Q: What does LDA give for Hf_Mn in Heusler GaMnCo2 (25% Hf)?
A: The DOS near EF (about ±0.4 eV) is 0.598 states/eV per atom, the spin polarization near EF is 51.85 %, the total spin magnetic moment of the cell is 13.11 μB and the maximum spin magnetic moment on a single atom is 2.620 μB.

Task: estimate the HISS result for AgPd3Ca2As4 [P-4m2, tetragonal].
Answer: DOS near EF (about ±0.4 eV) 0.280 states/eV per atom

Q: What does PBEsol give for GaCd3 [Cmcm, orthorhombic]?
A: The DOS near EF (about ±0.4 eV) is 0.347 states/eV per atom.

Q: What does SCAN give for a neutral C interstitial in AlB2-type NbB2 [P6/mmm] (24-atom cell)?
A: The DOS near EF (about ±0.4 eV) is 0.281 states/eV per atom.

Task: estimate the r2SCAN+rVV10+SOC result for As substituting for Sn in YNiSn [P31m] (1 in 9).
Answer: DOS near EF (about ±0.4 eV) 0.397 states/eV per atom

Q: What does r2SCAN give for neutral Zn_Ti in Al3ZnTi2 [P63/mmc, hexagonal] (36-atom cell)?
A: The DOS near EF (about ±0.4 eV) is 0.558 states/eV per atom.

Q: What does r2SCAN give for a neutral Co-on-Mo antisite in MoCo5PtAl [Amm2] (32-atom cell) (remark: doubtful)?
A: The DOS near EF (about ±0.4 eV) is 0.899 states/eV per atom, the spin polarization near EF is -44.86 %, the total spin magnetic moment of the cell is 26.34 μB and the maximum spin magnetic moment on a single atom is 1.911 μB.

Q: What does r2SCAN give for Cl_O (site 6 of 7) in Nb8Na3K3P5O35 [R32, rhombohedral] (1 in 35)?
A: The DOS near EF (about ±0.4 eV) is 0.162 states/eV per atom.